Calculated properties

Crystal; Space group; Theory; Result
Sc2Pd2Sn; R-3m; r²SCAN; "interband ε2 (3 eV) 16; interband ε2 (5 eV) 8.4"
Cr5Rh6Ge; Immm; r²SCAN; volume 13.6 Å³/atom
Y2Rh2Cu; Immm; r²SCAN; "interband ε2 (3 eV) 14; interband ε2 (5 eV) 6.7"
LaNiAu2; Cmcm; r²SCAN; "elastic constant (C44) 33.4 GPa; elastic constant (C55) 54.3 GPa; elastic constant (C66) 32.2 GPa"
KNaGdTaO5; P4/nmm; r²SCAN shifted to the HSE06 gap; "refractive index at long wavelengths 1.84; electronic permittivity 3.37; refractive index at 589 nm 1.86; birefringence at long wavelengths 0.009; birefringence at 589 nm 0.011; Abbe number 44"
Ra₂PbHfO₆; Fm3̄m, No. 225; r²SCAN; "nearest neighbours (Hf–O) 2.09 Å; nearest neighbours (Pb–O) 2.18 Å; nearest neighbours (Ra–O) 3.02 Å"
Ba5Pt2AlO11; Pnma; r²SCAN; "mean Bader charge (Ba) 1.59 e; mean Bader charge (Pt) 1.60 e; mean Bader charge (Al) 2.54 e; mean Bader charge (O) -1.25 e"
MgZr₂Se₄; P2/m, No. 10; r²SCAN; "absorption of a small sphere in water (400 to 700 nm) 14 μm²/μm³; absorption of a small sphere in water (700 to 1350 nm) 16 μm²/μm³"